First-principles data

[HSE] Sc(OCN)(OH)2 (No. 9): E_f = -1.6 eV atom⁻¹
[r²SCAN] SrSb4Te6I2 (No. 20): E_f = -0.5 eV atom⁻¹
[GGA-PBEsol] La4InS3 (No. 221): E_f = -1.7 eV atom⁻¹
[r²SCAN] FeAl2Si2 (C2/m): E_f = -0.1 eV atom⁻¹
[r²SCAN] ZrTaC2 (No. 166): E_f = -0.9 eV atom⁻¹
[HSE] c-BN: E_f = -1.3 eV atom⁻¹; vs expt.: formation enthalpy = -266.8 kJ/mol (cubic (c-BN), 298 K, fluorine combustion calorimetry)
[r²SCAN+rVV10] KBaCu2Sb2 (No. 14): E_f = -0.6 eV atom⁻¹
[r²SCAN] Nb2MoSe (No. 129): E_f = -0.4 eV atom⁻¹
[r²SCAN] Mg2AlB4O (No. 164): E_f = -0.9 eV atom⁻¹
[r²SCAN] Cu2Au (No. 65): E_f = 0.0 eV atom⁻¹
[r²SCAN] Mg2PtHg (No. 225): E_f = -0.5 eV atom⁻¹
[GGA-PBEsol] LiCu2Si (Fm-3m): E_f = -0.3 eV atom⁻¹
[r²SCAN+rVV10] La3Mg2P2S2 (No. 166): E_f = -1.7 eV atom⁻¹
[r²SCAN] ScSbO4 (No. 30): E_f = -2.6 eV atom⁻¹
[r²SCAN] CuAu-ordered CuAlSe2: E_f = -0.7 eV atom⁻¹
[r²SCAN+U] Mg4VO5 (No. 194): E_f = -2.9 eV atom⁻¹